First-principles data

Ca5ZnO6 (C2/m, monoclinic) by r2SCAN meta-GGA => formation energy from the elements -2.90 eV/atom
Co2Pt2Ni3 (R-3m, rhombohedral), (11-20) surface, film 5.2 angstroms in thickness by DFT (PBEsol) => magnetic moment per atom 0.93 μB per atom
Fe4CoAl2 (R-3m, rhombohedral) by PBEsol+DMFT => largest persistent d-electron local moment in the paramagnet 1.844 μ_B, highest instantaneous on-site magnetic moment of the d electrons 2.345 μ_B
Mg4Pd5Au (P4/mmm, tetragonal), (1 1 0) surface, film 9.1 angstroms in thickness by SG4 (remark: doubtful: it includes the strain energy of another functional's geometry) => specific surface energy 1.27 J/m²
Nb12Pd3In (Pmmm, orthorhombic) by DFT (PBEsol) => density of states N(E) averaged over approximately E_F ± 0.4 eV 1.083 states/eV per atom
Na2HgSnSe4 (I-4, tetragonal), (1 0 0) surface, film 13.5 angstroms in thickness by TM => E_vac − E_VBM 5.60 eV
ordered Mg0.25Hg0.75Te (Pmn21, orthorhombic) by HSE06 hybrid DFT => computed largest energy gap near the Fermi level 0.785 eV, computed ε(lowest unoccupied) − ε(highest occupied) 0.785 eV
Ca2Al3Si4 (P21, monoclinic), neutral Al-on-Ca antisite defect (18-fold site), cell size N_atoms = 36 by r2SCAN meta-GGA => density of states N(E) averaged over approximately E_F ± 0.4 eV 0.324 states/eV per atom
Y2Cu4GaAl3 (P-4m2), Ge substituting for Ga, 1 in 4 by DFT (PBEsol) => density of states N(E) averaged over approximately E_F ± 0.4 eV 0.475 states/eV per atom
LiBaSr3B3N6 (R-3m, rhombohedral) by HSE12s (remark: doubtful: it includes the strain energy of another functional's geometry) => enthalpy of mixing ΔH_mix from the Im-3m end members LiSr4B3N6 and LiBa4B3N6 -1.527 meV atom⁻¹
IrRh2Pt (R-3m, rhombohedral), (11-20) surface, film 8.1 angstroms in thickness by HSE06 hybrid DFT => work function φ 4.79 eV
Ti4Ag3 (I4/mmm, tetragonal), (1 1 0) surface, film 6.1 angstroms in thickness by DFT (PBEsol) => work function φ 4.03 eV
ordered Cu2Sn0.5Si0.5Te3 (Cm, monoclinic) by MACE-MPA-0 (machine-learned potential) => Voigt–Reuss–Hill shear modulus 18.53 GPa, Hill-averaged Young's modulus 49.06 GPa, highest phonon frequency at q = 0 for the cell used in the calculation 302.0 1/cm, enthalpy of mixing ΔH_mix from the Imm2 end members Cu2SnTe3 and Cu2SiTe3 -1.509 meV atom⁻¹, Poisson's ratio (Hill) 0.324, polycrystalline longitudinal sound velocity 3.519 km/s
Zr5TaSb2 (C2/c, monoclinic), As on the Sb site, 1/8 substitution by r2SCAN meta-GGA => a 12.53 Å, unit-cell edge length b 11.19 Å, c lattice constant 5.647 Å, average distance from the dopant site to its 10 nearest neighbors 3.043 Å, per-atom volume change ΔV/V_0 -1.114 %
Mg6Ir4ZnCdSi4 (Cm) by r2SCAN meta-GGA => formation energy from the elements -0.60 eV/atom
TiNbMoGa (P4mm, tetragonal) by r2SCAN meta-GGA => density of states N(E) averaged over approximately E_F ± 0.4 eV 0.476 states/eV per atom